gaseous Si(nPr)Cl3, name: trichloro(propyl)silane by binary-encounter-Bethe (BEB) theory on G0W0 levels//ωB97X-D3(BJ) (remark: not checked against measurements) -> total electron-impact ionization cross section Q_ion(12 eV) 0.0949 Å², total electron-impact ionization cross section Q_ion(15 eV) 2.28 Å², total electron-impact ionization cross section Q_ion(20 eV) 7.47 Å², total electron-impact ionization cross section Q_ion(30 eV) 14.7 Å², total electron-impact ionization cross section Q_ion(50 eV) 20.4 Å², total electron-impact ionization cross section Q_ion(70 eV) 21.4 Å²
gaseous MoF2Cl3, name: trichlorodifluoromolybdenum by binary-encounter-Bethe (BEB) theory on Hartree-Fock orbitals with an ωB97M-V threshold (remark: not checked against measurements; its ionization threshold is unsure) -> total electron-impact ionization cross section Q_ion(12 eV) 0.119 Å², total electron-impact ionization cross section Q_ion(15 eV) 1.03 Å²
gaseous SiMe3(OH), name: hydroxytrimethylsilane by binary-encounter-Bethe (BEB) theory on G0W0 levels//ωB97X-D3(BJ) (remark: not checked against measurements) -> total electron-impact ionization cross section Q_ion(12 eV) 0.252 Å², total electron-impact ionization cross section Q_ion(15 eV) 1.48 Å², total electron-impact ionization cross section Q_ion(20 eV) 4.95 Å², total electron-impact ionization cross section Q_ion(30 eV) 9.91 Å², total electron-impact ionization cross section Q_ion(50 eV) 13.9 Å², total electron-impact ionization cross section Q_ion(70 eV) 14.7 Å²
gaseous Sc(NCO)3, name: tris(isocyanato)scandium by binary-encounter-Bethe (BEB) theory on G0W0 levels//ωB97X-D3(BJ) (remark: not checked against measurements) -> total electron-impact ionization cross section Q_ion(12 eV) 0.261 Å², total electron-impact ionization cross section Q_ion(15 eV) 1.58 Å², total electron-impact ionization cross section Q_ion(20 eV) 4.77 Å², total electron-impact ionization cross section Q_ion(30 eV) 10.0 Å², total electron-impact ionization cross section Q_ion(50 eV) 15.0 Å², total electron-impact ionization cross section Q_ion(70 eV) 16.7 Å²
gaseous ScCl3(NH3), name: amminetrichloroscandium by binary-encounter-Bethe (BEB) theory on G0W0 levels//ωB97X-D3(BJ) (remark: not checked against measurements) -> total electron-impact ionization cross section Q_ion(12 eV) 0.269 Å², total electron-impact ionization cross section Q_ion(15 eV) 2.97 Å², total electron-impact ionization cross section Q_ion(20 eV) 7.05 Å², total electron-impact ionization cross section Q_ion(30 eV) 12.4 Å², total electron-impact ionization cross section Q_ion(50 eV) 16.5 Å², total electron-impact ionization cross section Q_ion(70 eV) 17.1 Å²
gaseous PtCl(CO), name: carbonylchloroplatinum by binary-encounter-Bethe (BEB) theory on G0W0 levels//ωB97X-D3(BJ) (remark: not checked against measurements) -> total electron-impact ionization cross section Q_ion(12 eV) 0.630 Å², total electron-impact ionization cross section Q_ion(15 eV) 2.38 Å², total electron-impact ionization cross section Q_ion(20 eV) 5.13 Å², total electron-impact ionization cross section Q_ion(30 eV) 9.03 Å², total electron-impact ionization cross section Q_ion(50 eV) 12.2 Å², total electron-impact ionization cross section Q_ion(70 eV) 12.9 Å²
gaseous TiCl3(NCO), name: trichloro(isocyanato)titanium by binary-encounter-Bethe (BEB) theory on G0W0 levels//ωB97X-D3(BJ) (remark: not checked against measurements) -> total electron-impact ionization cross section Q_ion(12 eV) 0.0659 Å², total electron-impact ionization cross section Q_ion(15 eV) 1.88 Å², total electron-impact ionization cross section Q_ion(20 eV) 5.92 Å², total electron-impact ionization cross section Q_ion(30 eV) 11.6 Å², total electron-impact ionization cross section Q_ion(50 eV) 16.3 Å², total electron-impact ionization cross section Q_ion(70 eV) 17.5 Å²
gaseous CH2=CF, name: 1-fluorovinyl radical by binary-encounter-Bethe (BEB) theory on G0W0 levels//ωB97X-D3(BJ) (remark: not checked against measurements) -> total electron-impact ionization cross section Q_ion(12 eV) 0.166 Å², total electron-impact ionization cross section Q_ion(15 eV) 0.581 Å², total electron-impact ionization cross section Q_ion(20 eV) 1.50 Å², total electron-impact ionization cross section Q_ion(30 eV) 3.24 Å², total electron-impact ionization cross section Q_ion(50 eV) 4.91 Å², total electron-impact ionization cross section Q_ion(70 eV) 5.43 Å²
gaseous WO2Br2, name: dibromodioxotungsten by binary-encounter-Bethe (BEB) theory on Hartree-Fock orbitals with an ωB97M-V threshold (remark: not checked against measurements) -> total electron-impact ionization cross section Q_ion(12 eV) 0.0339 Å²
gaseous NF2Br, name: bromodifluoroamine by binary-encounter-Bethe (BEB) theory on G0W0 levels//ωB97X-D3(BJ) (remark: not checked against measurements) -> total electron-impact ionization cross section Q_ion(12 eV) 0.0328 Å², total electron-impact ionization cross section Q_ion(15 eV) 0.716 Å², total electron-impact ionization cross section Q_ion(20 eV) 2.07 Å², total electron-impact ionization cross section Q_ion(30 eV) 4.45 Å², total electron-impact ionization cross section Q_ion(50 eV) 6.77 Å², total electron-impact ionization cross section Q_ion(70 eV) 7.55 Å²
gaseous InBr3(thf), name: tribromo(tetrahydrofuran)indium by binary-encounter-Bethe (BEB) theory on G0W0 levels//ωB97X-D3(BJ) (remark: not checked against measurements) -> total electron-impact ionization cross section Q_ion(12 eV) 1.57 Å², total electron-impact ionization cross section Q_ion(15 eV) 5.54 Å², total electron-impact ionization cross section Q_ion(20 eV) 12.0 Å², total electron-impact ionization cross section Q_ion(30 eV) 20.7 Å², total electron-impact ionization cross section Q_ion(50 eV) 27.5 Å², total electron-impact ionization cross section Q_ion(70 eV) 28.7 Å²
gaseous ScH3, name: scandium trihydride by binary-encounter-Bethe (BEB) theory on G0W0 levels//ωB97X-D3(BJ) (remark: not checked against measurements) -> total electron-impact ionization cross section Q_ion(12 eV) 0.648 Å², total electron-impact ionization cross section Q_ion(15 eV) 1.91 Å², total electron-impact ionization cross section Q_ion(20 eV) 3.46 Å², total electron-impact ionization cross section Q_ion(30 eV) 5.02 Å², total electron-impact ionization cross section Q_ion(50 eV) 5.82 Å², total electron-impact ionization cross section Q_ion(70 eV) 5.82 Å²